Calculated properties

crystal  space group  theory  result
ZnTiInScN  Pmmm, no. 47  DFT-r2SCAN  volumetric mass density 5.784 g/cm3; average nearest-neighbour interatomic distance 2.308 angstrom; mean Sc–neighbor distance (2 nearest neighbors) 2.147 angstrom; mean In–neighbor distance (2 nearest neighbors) 2.350 angstrom
Fe-Ni-Al compound Fe4NiAl3  Cmmm, no. 65  DFT-PBEsol  volumetric mass density 6.774 g/cm3; average nearest-neighbour interatomic distance 2.415 angstrom; lattice parameter a 5.600 angstrom; cell length b 7.981 angstrom; unit cell dimension c 3.982 angstrom; mean Fe–neighbor distance (8 nearest neighbors) 2.436 angstrom